DFT results

Within HSE06, LuK3I6 [R-3, No. 148] is found to have a calculated least direct gap of 4.77 eV.

Within HSE06+D3, Tl12Sb4Te3S9 [R3, No. 146] is found to have a calculated least direct gap of 1.26 eV, a density of 7.52 g/cm³ and an energy above competing phases of 33 meV/atom.

V2MoO8 [Pmmn] was studied in HSE06, where its calculated least direct gap equals 2.61 eV.

Within r²SCAN, MgCuO2 [C2/m, No. 12] is found to have a calculated least direct gap of 1.75 eV.